DFT results

amorphous Si3N4 with 4.3 NH2 and 4.3 NH per nm², tetrakis(dimethylamido)titanium adsorbed on a full inhibitor layer of acetic acid (bound by AcOH + NH2* → C2H3O2* + NH3; 4.3 per nm²), 1.16 nm² cell by transition-state theory on optB88-vdW//r²SCAN+rVV10 (remark: not checked against measurements; one patch of a glass that a learned potential made; the slab has a lower form; with estimated vibrations) => molecular desorption activation energy from the local Arrhenius slope at 250 °C 1.00 eV, log10 of the molecular desorption rate constant in s⁻¹ at 150 °C 6.9, log10 of the molecular desorption rate constant in s⁻¹ at 250 °C 9.2, log10 of the molecular desorption rate constant in s⁻¹ at 350 °C 10.7
amorphous SiO2 with 4.1 OH per nm², trimethylaluminium adsorbed on a full inhibitor layer of bis(dimethylamino)dimethylsilane (bound by SiMe2(NMe2)2 + H* → SiC4H12N* + C2H7N; 2.1 per nm²), less one molecule per cell,, 1.45 nm² cell by transition-state theory on r²SCAN+rVV10 (remark: not checked against measurements; one patch of a glass that a learned potential made; the reference layer relaxed to a lower form; the slab has a lower form; with estimated vibrations) => molecular desorption activation energy from the local Arrhenius slope at 250 °C 1.14 eV, base-10 logarithm of the Arrhenius A factor for non-dissociative desorption in s⁻¹ at 250 °C 17.7, log10 of the molecular desorption rate constant in s⁻¹ at 150 °C 4.1, log10 of the molecular desorption rate constant in s⁻¹ at 250 °C 6.7, log10 of the molecular desorption rate constant in s⁻¹ at 350 °C 8.5
bare Ru(0001) surface, tricarbonyl(trimethylenemethane)ruthenium adsorbed on a full inhibitor layer of hexanethiol (bound by HexSH → C6H13S* + ½ H2; 5.7 per nm²), less one molecule per cell,, supercell area of 1.57 nm² by transition-state theory on r²SCAN+rVV10 (remark: not checked against measurements; with estimated vibrations) => molecular desorption activation energy from the local Arrhenius slope at 250 °C 0.48 eV, base-10 logarithm of the Arrhenius A factor for non-dissociative desorption in s⁻¹ at 250 °C 17.6, log10 of the molecular desorption rate constant in s⁻¹ at 150 °C 11.9, log10 of the molecular desorption rate constant in s⁻¹ at 250 °C 13.0
bare W(110) surface, dicarbonyl(methylcyclopentadienyl)(nitrosyl)molybdenum adsorbed on a full inhibitor layer of aniline (bound by aniline → C6H6N* + ½ H2; 2.0 per nm²), less one molecule per cell,, supercell area of 1.48 nm² by transition-state theory on r²SCAN+rVV10 (remark: not checked against measurements; the adsorbed molecule has taken so much charge that it has all but reacted; with estimated vibrations) => molecular desorption activation energy from the local Arrhenius slope at 250 °C 6.26 eV, base-10 logarithm of the Arrhenius A factor for non-dissociative desorption in s⁻¹ at 250 °C 22.1, log10 of the molecular desorption rate constant in s⁻¹ at 150 °C -52.5, log10 of the molecular desorption rate constant in s⁻¹ at 250 °C -38.2, log10 of the molecular desorption rate constant in s⁻¹ at 350 °C -28.6
amorphous Al2O3 surface bearing 7.2 OH groups per nm², HfCl4 adsorbed on a full inhibitor layer of (dimethylamino)trimethylsilane (bound by SiMe3(NMe2) + H* → SiC3H9* + C2H7N; 2.7 per nm²), supercell area of 1.11 nm² by transition-state theory on optB88-vdW//r²SCAN+rVV10 (remark: not checked against measurements; one patch of a glass that a learned potential made; the slab has a lower form; with estimated vibrations) => molecular desorption activation energy from the local Arrhenius slope at 250 °C 0.80 eV, log10 of the molecular desorption rate constant in s⁻¹ at 150 °C 9.1, log10 of the molecular desorption rate constant in s⁻¹ at 250 °C 10.9, log10 of the molecular desorption rate constant in s⁻¹ at 350 °C 12.1
amorphous HfO2 surface bearing 6.7 OH groups per nm², butylphosphonic acid adsorbed, supercell area of 1.19 nm² by transition-state theory on HSE06-D3(BJ)//r²SCAN+rVV10 (remark: not checked against measurements; one patch of a glass that a learned potential made) => molecular desorption activation energy from the local Arrhenius slope at 250 °C 2.32 eV, log10 of the molecular desorption rate constant in s⁻¹ at 150 °C -6.8, log10 of the molecular desorption rate constant in s⁻¹ at 250 °C -1.5, log10 of the molecular desorption rate constant in s⁻¹ at 350 °C 2.1, log10 of the molecular desorption rate constant in s⁻¹ at 450 °C 4.6